Simulation summary

Calculations on rhombohedral Sc₂Ni₂SnTe (space group R3m) with PBEsol yield an enthalpy of formation of -0.85 eV/atom.
Calculations on rhombohedral InBSb₂ (space group R3m) with r2SCAN yield an enthalpy of formation of 0.36 eV/atom.
With PBEsol, we obtain for tetragonal NaAgHgTe₂ (space group P4̄m2) an enthalpy of formation of -0.26 eV/atom.
Calculations on trigonal PtWS₂Te₂ (space group P3m1) with SevenNet-0 (machine-learned potential) (remark: doubtful: it includes the strain energy of another functional's geometry) yield an enthalpy of formation of -0.43 eV/atom.
With PBEsol, we obtain for cubic Ni₂WSn (space group Fm3̄m) an enthalpy of formation of 0.19 eV/atom.
With r2SCAN, we obtain for RuRhGa2 (space group P4/mmm) (remark: doubtful: it includes the strain energy of another functional's geometry) an enthalpy of formation of -0.58 eV/atom.
With WC, we obtain for trigonal Ba₂SrSn₃O₉ (space group P3̄m1) (remark: doubtful: it includes the strain energy of another functional's geometry) an enthalpy of formation of -2.31 eV/atom.
With revTPSS, we obtain for rhombohedral HfTa₃N₄ (space group R3̄m) (remark: doubtful: it includes the strain energy of another functional's geometry) an enthalpy of formation of -1.16 eV/atom.
Calculations on ScInN2 (space group R-3m) with r2SCAN+rVV10 (remark: doubtful: it includes the strain energy of another functional's geometry) yield an enthalpy of formation of -1.14 eV/atom.
Calculations on orthorhombic Pd₂Ag₃Cu₂Ga (space group Pmmm) with PBE yield an enthalpy of formation of -0.15 eV/atom.
Calculations on monoclinic TaSnTe₄ (space group P2/m) with SevenNet-0 (machine-learned potential) (remark: doubtful: it includes the strain energy of another functional's geometry) yield an enthalpy of formation of -0.26 eV/atom.
With r2SCAN+D3(BJ), we obtain for orthorhombic SnSi₃O₈ (space group Immm) an enthalpy of formation of -2.56 eV/atom.
Calculations on tetragonal AgSbTe₂ (silver antimony ditelluride) (space group P4₂/mmc) with PBE yield an enthalpy of formation of 0.04 eV/atom. Experiment gives AgSbTe2 (Fm-3m) a formation enthalpy of -44.5 kJ/mol (298 K, EMF).
Calculations on RuCoNiSi6 (space group P3m1) with PBE (remark: doubtful: it includes the strain energy of another functional's geometry) yield an enthalpy of formation of -0.36 eV/atom.
With PBE, we obtain for anticotunnite sodium monosulfide (remark: doubtful: it includes the strain energy of another functional's geometry) an enthalpy of formation of -1.04 eV/atom. Experimentally, Na2S (cubic, Fm-3m) has a formation enthalpy of -1.29 eV/atom (298 K).
With LDA, we obtain for InSbSeTe2 (space group R3m) an enthalpy of formation of -0.27 eV/atom.
With rev-vdW-DF2, we obtain for trigonal ReTe₂ (rhenium ditelluride) (space group P3̄m1) an enthalpy of formation of 0.32 eV/atom.
With PBEsol, we obtain for monoclinic Ru₃Al₄ (space group Cm) an enthalpy of formation of -0.41 eV/atom.
Calculations on Li2CoCl4 (space group Cmmm) with PBEsol yield an enthalpy of formation of -1.32 eV/atom.
Calculations on orthorhombic NdMn₆Pb₆ (space group Immm) with PBE yield an enthalpy of formation of 0.23 eV/atom.
Calculations on a nanosheet of GeBi₂Se₂Te₂ with r2SCAN (remark: doubtful: it includes the strain energy of another functional's geometry) yield an enthalpy of formation of -0.22 eV/atom.
Calculations on orthorhombic Zr₃Ta₃Ga₄ (space group Amm2) with PBE yield an enthalpy of formation of -0.35 eV/atom.
With r2SCAN, we obtain for WTa3Si2Ge2 (space group Pm) an enthalpy of formation of -0.10 eV/atom.
Calculations on orthorhombic SiO₂ (silicon(IV) oxide) (space group C222₁) with PBEsol (remark: doubtful: it includes the strain energy of another functional's geometry) yield an enthalpy of formation of -2.88 eV/atom. As measured, SiO2 (phase not stated) has a formation enthalpy of -217.7 kcal/mol (298 K, crystalline).
With rev-vdW-DF2, we obtain for FeBNP (space group P-6m2) (remark: not the ground state) an enthalpy of formation of 0.19 eV/atom.
With PET-OMAD-S (machine-learned potential), we obtain for tetragonal MoZrCN (space group P4/mmm) an enthalpy of formation of -0.86 eV/atom.
With PBE, we obtain for tetragonal Na₂PbTiO₄ (space group I4̄m2) an enthalpy of formation of -1.85 eV/atom.
With PBE, we obtain for orthorhombic Ti₂GeSi₃ (space group C222) an enthalpy of formation of -0.51 eV/atom.
Calculations on orthorhombic Eu₂Cu₃As₄ (space group Ibam) with PBE+U yield an enthalpy of formation of -0.58 eV/atom.
With PBEsol, we obtain for defect chalcopyrite cadmium gallium telluride an enthalpy of formation of -0.33 eV/atom.
With PET-MAD-S 1.6 (machine-learned potential), we obtain for HfZr3Si4 (space group Pm) an enthalpy of formation of -0.96 eV/atom.
Calculations on SiC (space group P63/mmc) with LAK (remark: doubtful: it includes the strain energy of another functional's geometry) yield an enthalpy of formation of 0.61 eV/atom. In the lab, SiC (cubic, beta, F-43m) shows a formation enthalpy of -65.3 kJ/mol (298.15 K).